Calculated properties

We ran transition-state theory on r2SCAN+rVV10 (no better than guessing on published processes) on the initial uptake of MoO2Cl2 after the inhibitor butanal (100 Pa; a full layer wherever it stays) on bare tungsten(110) versus amorphous HfO₂, OH coverage 6.7 nm⁻² (at 10 Pa precursor) (remark: this method missed its lab check on sticking probabilities; first steps on ideal surfaces, not a film's selectivity; one patch of a glass that a learned potential made; the limits are for a further step that takes 1 s or no time; this approach missed its lab check on selectivity; uptake on HfO2 is rough; uptake on W(110) may be too high) and found that its lower bound on the uptake rate on W(110) relative to that on HfO₂ at 400 °C, as log10 is -2.6, its lower bound on the uptake rate on W(110) relative to that on HfO₂ at 550 °C, as log10 is -5.3, its log10(uptake rate on W(110) / uptake rate on HfO₂) at 400 °C, upper limit is 0.0 and its log10(uptake rate on W(110) / uptake rate on HfO₂) at 550 °C, upper limit is 0.0.